Sc2Ge2NF13 (space group P-1, #2), start: HSE06; G₀W₀@HSE06; minimum direct G0W0 band gap (HSE06 starting point) 5.45 eV; minimum direct gap minus fundamental gap (G0W0 on HSE06) 0.02 eV
Fe8Si (space group R-3, #148); r2SCAN meta-GGA; G 82 GPa; modulus of elasticity in tension 213 GPa